First-principles data

r²SCAN predicts that lanthanum nickel actinium oxide (LaNiAc2O6) (P2/m, #10) (remark: the magnetic order is undecided) has a largest atomic moment of 0.76 μB, a magnetisation of 0.07 T and a lead of parallel spins over the best other order of 0.0 meV per magnetic atom.

GGA-PBE gives potassium iron chloride (K2FeCl6) (Fm-3m, #225) a density of 2.39 g/cm³ and a cohesive energy of 2.96 eV/atom.

r2SCAN linear response, mean field gives potassium palladium fluoride (KPdF3) (Pnma, #62) (transition: Néel) a mean-field Néel temperature by linear response of 961 K.

r2SCAN+U+rVV10 gives Mn2Ge3O8 (P4_332, #212) a density of 5.18 g/cm³ and an energy above competing phases of 30 meV/atom.

r2SCAN+U gives CoTa2O6 (Fddd) an energy of formation of -2.8 eV/atom.

r2SCAN+rVV10 gives La4NiMn3O12 (P-1) a volume of 12 Å³/atom.

GGA-PBE gives rubidium palladium hydride (Rb2PdH4) (P4_2/mnm, #136) a net moment of 0.0 μB/atom.

HSE predicts that ScSiBO5 (C2/c, #15) has a computed least direct gap of 6.20 eV.

r²SCAN gives the V-Co-Be compound VCo2Be (Fm-3m, #225) a net moment of 0.0 μB/atom.

r2SCAN+rVV10 predicts that sodium iridium oxide (NaIrO3) (R-3, #148) has a density of 7.11 g/cm³, an energy above competing phases of 25 meV/atom and a cohesive energy of 4.65 eV/atom.

r²SCAN predicts that the Mn-Ru-Al compound MnRuAl (P4mm, #99) has a volume of 14 Å³/atom.

HSE predicts that RbCa(OH)3 (R3c, #161) has a computed band gap of 5.8 eV.